DFT results

When the etch step (*Ge)(*GeH)2Ge• + CF4(g) → (*Ge)(*GeH)2GeF + CF3(g) (the dangling bond taking F from CF4) on H-terminated Ge(110) (one H per surface Ge atom) (cell area 1.36 nm²) is calculated with transition-state theory on r2SCAN+rVV10 (remark: this method missed its lab check on barriers; semilocal DFT tends to lower or remove radicals' barriers), the log10 of the rate of crossing the barrier in s⁻¹ (from the gas at 1 Torr, per free site, 25 °C) is -19.1, the log10 of the rate of crossing the barrier in s⁻¹ (from the gas at 1 Torr, per free site, 250 °C) is -9.3, the log10 of the rate of crossing the barrier in s⁻¹ (from the gas at 1 Torr, per free site, 600 °C) is -3.9 and the log10 of the rate constant of crossing the barrier in s⁻¹ (from the adsorbed state, 25 °C) is -10.9.
When the O-O pair (Oᵢ–Oᵢ) in bixbyite In₂O₃ (charge -2, C1 symmetry, local vibrational mode: the 3rd highest of 5) is calculated with HSE06 at r2SCAN's lattice (remark: its lab check passed, but had no case like this), the harmonic wavenumber (80-site cell, one k-point) is 713 cm-1.
When an O atom (neighbours Ga at 1.84 Å (which has 4 O), Ga at 1.91 Å (3 O), Zn at 1.98 Å (4 O); 2.77 Å from the defect) at an O vacancy holding one H (charge 0; as H on metal; the missing O was bonded to 2 Ga and 1 Zn; nearest metals Ga at 1.8 Å, Ga at 1.8 Å, Zn at 2.2 Å, Ga at 3.0 Å and Zn at 3.1 Å) in a-GaZnO (Ga:Zn = 2:1) is calculated with LAK on r2SCAN geometries (remark: a learned potential made the glass; this form is never the stable one in HSE06), the net s spin on the atom (in its PAW sphere) is 0.008 electrons and the net p spin on the atom (in its PAW sphere) is 0.055 electrons.
We ran r2SCAN+rVV10 on Mo-site Sc in hexagonal MoTe₂ (remark: this charge state isn't settled) and found that its Bader charge of the Sc atom (defect charge 0) is 1.53 e.